Within r²SCAN+rVV10, the etch step (*O)SiF3 + HF(g) + HF(g) → *OH + HF(g) + SiF4(g) (HF breaking the last Si-O back bond, with a second HF as the proton's relay; once the site has reacted with 1 HF) on non-crystalline SiO2 bearing 4.1 fluorine atoms per nm² (at the Si that starts bonded to F at 1.56, F at 1.57, F at 1.57 and O at 1.61 Å, whose 1.61 Å bond breaks, 1.45 nm² cell) (remark: one edge is a state of the slab's back; one patch of a glass that a learned potential made; one site of one small amorphous model; the surface is metastable, as it has a lower form) is found to have an E_HOMO − E_vac of the slab before reaction of -8.87 eV, a lowest unoccupied orbital energy of the initial slab on the absolute vacuum scale of -2.41 eV and a vacuum-aligned highest occupied level of the product slab, free of gaseous products of -8.34 eV.